Compound; System; Functional; Remark; O 1s BE shift (initial state only) vs. mean O BE of the defect-free film [eV]; O 1s binding energy shift without final-state effects, relative to the same atom in the absence of the defect [eV]
In-Zn-O in the amorphous phase (In:Zn at. ratio 1:1); "O atom (bonded to 2 In and 2 Zn; 3.05 Å from the defect) at interstitial H (charge -1; as H on metal; nearest metals Zn at 1.7 Å, Zn at 1.7 Å, Zn at 2.1 Å, In at 3.4 Å and Zn at 3.5 Å)"; r²SCAN; "not checked against measurements; a learned potential made the glass; usually not the lowest form at this charge; includes a lasting rearrangement of the glass; without the cell's charged background, about 0.2 eV higher per unit of positive charge; with the core hole its sign may differ"; 0.09; -0.17
In-Zn-O in the amorphous phase (In:Zn at. ratio 1:2); "O atom (bonded to 1 In and 3 Zn; 2.86 Å from the defect) at an O vacancy (charge 0; the missing O was bonded to 2 In and 2 Zn; nearest metals Zn at 1.5 Å, Zn at 1.6 Å, In at 2.3 Å, In at 2.6 Å and Zn at 2.9 Å)"; r²SCAN; "not checked against measurements; a learned potential made the glass; with the core hole its sign may differ"; -0.24; 0.05
In-Zn-O in the amorphous phase (In:Zn at. ratio 2:1); "O atom (bonded to 3 In and 1 Zn; 3.48 Å from the defect) at interstitial H (charge -1; as a hydroxyl; nearest metals Zn at 2.4 Å, Zn at 2.6 Å, In at 2.7 Å, In at 2.8 Å and In at 2.8 Å)"; r²SCAN; "not checked against measurements; a learned potential made the glass; it may ionize in a larger cell; metals trap two of the electrons, and in HSE06 such forms are almost never as stable as charge +1; without the cell's charged background, about 0.2 eV higher per unit of positive charge; with the core hole its sign may differ"; 0.17; 0.44
amorphous InGaZnO_x (In/Ga/Zn molar ratio 1/4/1); "O atom (bonded to 3 Ga and 1 Zn; 2.77 Å from the defect) at an O vacancy with one H 2.0 Å away (charge -1; as H on metal; the missing O was bonded to 1 In and 2 Ga; the metals nearest to the vacant site are Ga at 1.5 Å, In at 1.6 Å, Ga at 2.3 Å, Ga at 3.3 Å and Zn at 3.6 Å)"; r²SCAN; "not checked against measurements; a learned potential made the glass; metals trap two of the electrons, and in HSE06 such forms are almost never as stable as charge +1; without the cell's charged background, about 0.2 eV higher per unit of positive charge; with the core hole its sign may differ"; 0.42; -0.16
In-Ga-O in the amorphous phase (In:Ga at. ratio 3:1); "O atom (bonded to 3 In; 2.72 Å from the defect) at interstitial H (charge -1; as H on metal; nearest metals In at 1.9 Å, In at 1.9 Å, In at 2.4 Å, In at 3.1 Å and In at 3.2 Å)"; r²SCAN; "not checked against measurements; a learned potential made the glass; usually not the lowest form at this charge; without the cell's charged background, about 0.2 eV higher per unit of positive charge; with the core hole its sign may differ"; -0.05; 0.04
In-Ga-O in the amorphous phase (In:Ga at. ratio 1:2); "O atom (bonded to 2 In and 2 Ga; 3.04 Å from the defect) at an O vacancy (charge 0; the missing O was bonded to 1 In and 2 Ga; nearest metals Ga at 1.5 Å, In at 1.5 Å, Ga at 2.5 Å, Ga at 3.3 Å and In at 3.4 Å)"; r²SCAN; "not checked against measurements; a learned potential made the glass; with the core hole its sign may differ"; -0.25; -0.08
amorphous InGaZnO_x (In/Ga/Zn molar ratio 1/2/1); "O atom (bonded to 1 In, 1 Ga and 1 Zn; 3.05 Å from the defect) at an O vacancy holding one H (charge +1; as H on metal; the missing O was bonded to 1 In and 2 Ga; nearest metals Ga at 1.8 Å, In at 2.3 Å, Zn at 2.8 Å, Zn at 2.8 Å and Zn at 3.1 Å)"; r²SCAN; "not checked against measurements; a learned potential made the glass; without the cell's charged background, about 0.2 eV higher per unit of positive charge; with the core hole its sign may differ"; -0.35; -0.04
amorphous Ga-Zn oxide (Ga:Zn = 5:1); "O atom (bonded to 3 Ga; to 4 Ga without the defect; 3.52 Å from the defect) at interstitial H (charge +1; as a hydroxyl; nearest metals Ga at 2.3 Å, Ga at 2.4 Å, Ga at 2.6 Å, Zn at 2.6 Å and Ga at 3.1 Å)"; r²SCAN; "not checked against measurements; a learned potential made the glass; without the cell's charged background, about 0.2 eV higher per unit of positive charge; with the core hole its sign may differ"; 0.12; 0.29
amorphous InGaZnO_x (In/Ga/Zn molar ratio 4/1/1); "O atom (bonded to 4 In; 2.92 Å from the defect) at an O vacancy with one H 2.6 Å away (charge -1; as H on metal; the missing O was bonded to 3 In and 1 Zn; the metals nearest to the vacant site are Ga at 1.7 Å, In at 1.7 Å, In at 2.5 Å, In at 2.9 Å and Zn at 3.2 Å)"; r²SCAN; "not checked against measurements; a learned potential made the glass; metals trap two of the electrons, and in HSE06 such forms are almost never as stable as charge +1; without the cell's charged background, about 0.2 eV higher per unit of positive charge; with the core hole its sign may differ"; 0.17; -0.01
amorphous In-Ga-Zn oxide (In:Ga:Zn = 1:3:2); "O atom (bonded to 1 In and 2 Ga; 3.94 Å from the defect) at interstitial H (charge +1; as a hydroxyl; nearest metals Ga at 2.5 Å, Ga at 2.5 Å, Ga at 3.3 Å, Zn at 3.4 Å and Ga at 3.5 Å)"; r²SCAN; "not checked against measurements; a learned potential made the glass; without the cell's charged background, about 0.2 eV higher per unit of positive charge; with the core hole its sign may differ"; 0.21; 0.27
amorphous In-Ga-Zn oxide (In:Ga:Zn = 3:1:1); "O atom (bonded to 1 In, 1 Ga and 1 Zn; 3.58 Å from the defect) at an O vacancy (charge 0; the missing O was bonded to 4 In; nearest metals In at 1.9 Å, In at 2.3 Å, In at 2.6 Å, In at 2.6 Å and In at 2.8 Å)"; r²SCAN; "not checked against measurements; a learned potential made the glass; it may ionize in a larger cell; with the core hole its sign may differ"; 0.02; -0.15
amorphous In-Ga-Zn oxide (In:Ga:Zn = 5:1:3); "O atom (bonded to 1 In and 3 Zn; 2.85 Å from the defect) at an O vacancy (charge 0; the missing O was bonded to 2 In and 2 Zn; nearest metals Zn at 1.5 Å, In at 1.9 Å, In at 2.0 Å, Zn at 2.9 Å and Zn at 3.5 Å)"; r²SCAN; "not checked against measurements; a learned potential made the glass; the structure isn't a minimum in HSE06; with the core hole its sign may differ"; -0.02; 0.14
amorphous InGaZnO4; "O atom (bonded to 1 In, 1 Ga and 2 Zn; 3.46 Å from the defect) at an O vacancy with one H 4.2 Å away (charge -1; as H on metal; the missing O was bonded to 2 In, 1 Ga and 1 Zn; the metals nearest to the vacant site are In at 1.6 Å, In at 2.0 Å, Zn at 2.2 Å, Ga at 3.3 Å and Ga at 3.4 Å)"; r²SCAN; "not checked against measurements; a learned potential made the glass; metals trap two of the electrons, and in HSE06 such forms are almost never as stable as charge +1; without the cell's charged background, about 0.2 eV higher per unit of positive charge; with the core hole its sign may differ"; 0.00; -0.04
Ga-Zn-O in the amorphous phase (Ga:Zn at. ratio 2:1); "O atom (neighbours Ga at 1.90 Å (which has 4 O), Ga at 1.94 Å (4 O), Zn at 2.00 Å (4 O); 1.95 Å from the defect) at an O vacancy (charge +2; the missing O was bonded to 2 Ga and 1 Zn; nearest metals Zn at 1.8 Å, Ga at 2.1 Å, Ga at 2.6 Å, Zn at 3.0 Å and Ga at 3.3 Å)"; r²SCAN; "not checked against measurements; a learned potential made the glass; without the cell's charged background, about 0.2 eV higher per unit of positive charge; with the core hole its sign may differ"; 1.04; 0.86
amorphous In-Ga oxide (In:Ga = 2:1); "O atom (bonded to 4 In; 3.61 Å from the defect) at interstitial H (charge +1; as a hydroxyl; nearest metals Ga at 2.4 Å, Ga at 2.4 Å, Ga at 2.4 Å, In at 2.8 Å and In at 2.9 Å)"; r²SCAN; "not checked against measurements; a learned potential made the glass; without the cell's charged background, about 0.2 eV higher per unit of positive charge; with the core hole its sign may differ"; 0.23; 0.22
amorphous InGaZnO_x (In/Ga/Zn molar ratio 3/1/2); "O atom (bonded to 1 In and 3 Zn; 3.17 Å from the defect) at an O vacancy (charge 0; the missing O was bonded to 1 In and 2 Zn; nearest metals Zn at 1.7 Å, Zn at 1.8 Å, In at 1.8 Å, In at 3.2 Å and Ga at 3.5 Å)"; r²SCAN; "not checked against measurements; a learned potential made the glass; with the core hole its sign may differ"; -0.49; 0.04
amorphous Ga-Zn oxide (Ga:Zn = 1:5); "O atom (bonded to 3 Ga; 3.03 Å from the defect) at an O vacancy holding one H (charge +1; as H on metal; the missing O was bonded to 1 Ga and 3 Zn; nearest metals Ga at 1.8 Å, Zn at 2.1 Å, Zn at 2.6 Å, Zn at 2.8 Å and Ga at 3.2 Å)"; r²SCAN; "not checked against measurements; a learned potential made the glass; without the cell's charged background, about 0.2 eV higher per unit of positive charge; with the core hole its sign may differ"; 0.41; 0.12
amorphous In2O3; "O atom (bonded to 3 In; 3.36 Å from the defect) at interstitial H (charge -1; as H on metal; nearest metals In at 1.9 Å, In at 2.0 Å, In at 2.8 Å, In at 3.3 Å and In at 3.6 Å)"; r²SCAN; "not checked against measurements; a learned potential made the glass; usually not the lowest form at this charge; without the cell's charged background, about 0.2 eV higher per unit of positive charge; with the core hole its sign may differ"; -0.23; -0.03
In-Zn-O in the amorphous phase (In:Zn at. ratio 5:1); "O atom (bonded to 3 In and 1 Zn; 3.83 Å from the defect) at an O vacancy (charge +2; the missing O was bonded to 3 In; nearest metals In at 2.2 Å, In at 2.4 Å, In at 2.7 Å, Zn at 2.9 Å and In at 3.4 Å)"; r²SCAN; "not checked against measurements; a learned potential made the glass; without the cell's charged background, about 0.2 eV higher per unit of positive charge; with the core hole its sign may differ"; 0.80; 0.21
amorphous In-Ga-Zn oxide (In:Ga:Zn = 1:3:6); "O atom (bonded to 2 Ga and 1 Zn; 3.95 Å from the defect) at an O vacancy with one H 2.3 Å away (charge -1; as H on metal; the missing O was bonded to 1 Ga and 3 Zn; the metals nearest to the vacant site are Ga at 1.5 Å, Zn at 1.7 Å, Zn at 1.7 Å, Zn at 2.6 Å and In at 3.4 Å)"; r²SCAN; "not checked against measurements; a learned potential made the glass; metals trap two of the electrons, and in HSE06 such forms are almost never as stable as charge +1; without the cell's charged background, about 0.2 eV higher per unit of positive charge; with the core hole its sign may differ"; -0.23; -0.06
amorphous InGaZnO_x (In/Ga/Zn molar ratio 2/1/2); "O atom (bonded to 3 In and 1 Ga; 2.75 Å from the defect) at interstitial H (charge -1; as H on metal; nearest metals In at 1.8 Å, Zn at 1.9 Å, Ga at 2.7 Å, Zn at 2.8 Å and In at 3.6 Å)"; r²SCAN; "not checked against measurements; a learned potential made the glass; usually not the lowest form at this charge; includes a lasting rearrangement of the glass; without the cell's charged background, about 0.2 eV higher per unit of positive charge; with the core hole its sign may differ"; 0.18; 0.12
In-Ga-O in the amorphous phase (In:Ga at. ratio 1:1); "O atom (bonded to 3 In and 1 Ga; 3.20 Å from the defect) at an O vacancy holding one H (charge -1; as H on metal; the missing O was bonded to 2 In and 1 Ga; nearest metals Ga at 1.9 Å, In at 2.3 Å, In at 2.5 Å, In at 3.6 Å and Ga at 3.7 Å)"; r²SCAN; "not checked against measurements; a learned potential made the glass; it may ionize in a larger cell; metals trap two of the electrons, and in HSE06 such forms are almost never as stable as charge +1; without the cell's charged background, about 0.2 eV higher per unit of positive charge; with the core hole its sign may differ"; 0.66; 0.04
Ga2O3 in the amorphous state; "O atom (bonded to 3 Ga; 1.94 Å from the defect) at interstitial H (charge -1; as a hydroxyl; nearest metals Ga at 2.5 Å, Ga at 2.5 Å, Ga at 2.8 Å, Ga at 2.9 Å and Ga at 3.1 Å)"; r²SCAN; "not checked against measurements; a learned potential made the glass; metals trap two of the electrons; without the cell's charged background, about 0.2 eV higher per unit of positive charge; with the core hole its sign may differ"; -0.42; -0.19
In-Ga-O in the amorphous phase (In:Ga at. ratio 1:5); "O atom (bonded to 3 Ga; 3.14 Å from the defect) at interstitial H (charge +1; as a hydroxyl; nearest metals Ga at 2.3 Å, Ga at 2.5 Å, Ga at 2.6 Å, Ga at 2.7 Å and Ga at 2.9 Å)"; r²SCAN; "not checked against measurements; a learned potential made the glass; without the cell's charged background, about 0.2 eV higher per unit of positive charge; with the core hole its sign may differ"; 0.46; 0.16